First-principles data

- palmierite-type Nb2Ba3O8, (0001)-plane biaxial strain: -1.6%: GLLB-SC calculated band gap Eg 7.8 eV
- TiLi2TeO6 (Fm-3m): MACE-MPA-0 (machine-learned potential) E_form -2.0 eV per atom
- InCaBr3 (Cmcm): HSE06 calculated band gap Eg 3.9 eV
- PdIr2Y3 (P4/mmm): MACE-MPA-0 (machine-learned potential) E_form -0.8 eV per atom
- Li3RbCsI5 (Cm): PET-OMat-S+D3(BJ) (machine-learned potential) E_form -1.6 eV per atom
- NbRh2Al (Fm-3m): vdW-DF3-opt1 density of states within about 0.2 eV of the Fermi energy 1.274 states/eV per atom, avg. Fermi velocity vF 2.122 10⁵ m/s
- AuTa4C2S (P-6m2): PBEsol elastic tensor component C33 351.3 GPa, elastic tensor component C44 126.2 GPa, Poisson's ratio (Voigt–Reuss–Hill average) 0.299, polycrystalline P-wave velocity 5.113 km/s, transverse acoustic velocity vT in polycrystalline form 2.740 km/s, elastic Debye temperature θD 379.2 K
- CuSr2O2I (R-3m): optB88-vdW effective mass of electrons 0.56 m₀
- ZrTi4N4 (I4/m), (001)-plane biaxial strain: -3%: r2SCAN (remark: doubtful: the average over energy may be far from the value at the Fermi level itself, and can even change the other way) density of states within about 0.2 eV of the Fermi energy 0.482 states/eV per atom
- Ni2Co (I4/mmm), (001)-plane biaxial strain: -1%: SevenNet-0 (machine-learned potential) (remark: without LO-TO splitting) ω_max(Γ) 271 cm^-1
- Ag5Pt (P-6m2): HSE06 calculated band gap Eg 0.0 eV
- Sn2Pb4SeSTe4 (C2): PBEsol (remark: doubtful: it relaxed to a cell whose proportions differ from the given one's by over 8%) calculated band gap Eg 0.0 eV
- CoTeI (Pmmn), at 1 GPa: vdW-DF2 density of states within about 0.2 eV of the Fermi energy 0.600 states/eV per atom
- sulvanite-type copper vanadium telluride (P-43m): r2SCAN shear modulus (VRH average) 20.82 GPa, Hill-averaged Young's modulus 51.75 GPa, elastic tensor component C11 60.69 GPa, elastic tensor component C12 19.98 GPa, elastic tensor component C44 21.13 GPa, Poisson's ratio (Voigt–Reuss–Hill average) 0.243
- NbTl2KSe4 (I-42m): PBEsol bulk elastic modulus 21 GPa
- CdCu2GeS2Se2 (Fmm2), (001)-plane biaxial strain: -2.4%: PET-OMAD-S (machine-learned potential) lowest Γ-point phonon frequency excluding acoustic modes (imaginary reported as negative) 48.84 cm^-1